bare (111) face of rhodium, MoO2Cl2 adsorbed on a full inhibitor layer of butanethiol (bound by BuSH → C4H9S* + ½ H2; 7.0 per nm²), less one molecule per cell,, 0.99 nm² supercell by r2SCAN+rVV10 (remark: r2SCAN+rVV10's magnetism here may be an artefact; the reference layer relaxed to a lower form) → d_min(O_molecule–H_inhibitor) 2.47 Å, elevation of the precursor's Mo above the highest non-hydrogen atom of the undisturbed layer 1.8 Å, net molecular charge in the adsorbed state (Bader partitioning) -0.33 e
pristine TiN(100), tricarbonyl(trimethylenemethane)ruthenium adsorbed on a full inhibitor layer of p-toluidine (bound by toluidine → C7H8N* + ½ H2; 5.6 per nm²), 1.78 nm² supercell by r2SCAN+rVV10 (remark: its electronic state is in doubt) → d_min(O_molecule–H_inhibitor) 2.61 Å, elevation of the precursor's Ru above the highest non-hydrogen atom of the undisturbed layer 4.0 Å, net molecular charge in the adsorbed state (Bader partitioning) -0.02 e
bare Cu(111), Co(CO)3(NO) adsorbed on a full inhibitor layer of butanethiol (bound by BuSH → C4H9S* + ½ H2; 6.1 per nm²), less one molecule per cell,, 1.48 nm² cell by r2SCAN+rVV10 → d_min(O_molecule–H_inhibitor) 2.65 Å, elevation of the precursor's Co above the highest non-hydrogen atom of the undisturbed layer 1.5 Å, net molecular charge in the adsorbed state (Bader partitioning) -0.09 e
bare Ru(0001), tricarbonyl(trimethylenemethane)ruthenium adsorbed on a full inhibitor layer of butyl(dimethylamino)dimethylsilane (bound by SiMe2(nBu)(NMe2) → SiC8H20N* + ½ H2; 1.9 per nm²), 1.57 nm² cell by r2SCAN+rVV10 (remark: it binds more strongly between the inhibitors) → d_min(O_molecule–H_inhibitor) 2.53 Å, elevation of the precursor's Ru above the highest non-hydrogen atom of the undisturbed layer 0.0 Å, net molecular charge in the adsorbed state (Bader partitioning) -0.03 e
bare (110) face of tungsten, tricarbonyl(cycloheptatriene)molybdenum adsorbed on a full inhibitor layer of aniline (bound by aniline → C6H6N* + ½ H2; 2.7 per nm²), 1.48 nm² supercell by r2SCAN+rVV10 → d_min(O_molecule–H_inhibitor) 2.45 Å, elevation of the precursor's Mo above the highest non-hydrogen atom of the undisturbed layer 1.5 Å, net molecular charge in the adsorbed state (Bader partitioning) -0.09 e
bare (110) face of molybdenum, MoO2Cl2 adsorbed on a full inhibitor layer of CF3C2H4SH (bound by CF3C2H4SH → C3H4SF3* + ½ H2; 5.9 per nm²), less one molecule per cell,, 1.54 nm² supercell by r2SCAN+rVV10 (remark: it binds more strongly between the inhibitors; the reference layer relaxed to a lower form) → d_min(O_molecule–H_inhibitor) 2.35 Å, elevation of the precursor's Mo above the highest non-hydrogen atom of the undisturbed layer 1.1 Å, net molecular charge in the adsorbed state (Bader partitioning) -0.01 e
amorphous Al2O3 with 7.2 OH per nm², bis(acetylacetonato)dioxomolybdenum adsorbed on a full inhibitor layer of acetylacetone (enol) (bound by Hacac + OH* → C5H7O2* + H2O; 3.6 per nm²), less one molecule per cell,, 1.11 nm² cell by r2SCAN+rVV10 (remark: crowded by its periodic images; one patch of a glass that a learned potential made; the slab has a lower form) → d_min(O_molecule–H_inhibitor) 2.30 Å, elevation of the precursor's Mo above the highest non-hydrogen atom of the undisturbed layer 1.0 Å, net molecular charge in the adsorbed state (Bader partitioning) -0.02 e
a-SiO2 with an OH site density of 4.1 sites/nm², Mo(CO)6 adsorbed on a full inhibitor layer of (dimethylamino)dimethyl(octyl)silane (bound by SiMe2(nOct)(NMe2) + H* → SiC10H23* + C2H7N; 2.8 per nm²), less one molecule per cell,, 1.45 nm² supercell by r2SCAN+rVV10 (remark: a better pose may have been missed; one patch of a glass that a learned potential made; the reference layer relaxed to a lower form; the slab has a lower form) → d_min(O_molecule–H_inhibitor) 2.58 Å, elevation of the precursor's Mo above the highest non-hydrogen atom of the undisturbed layer -1.3 Å, net molecular charge in the adsorbed state (Bader partitioning) -0.04 e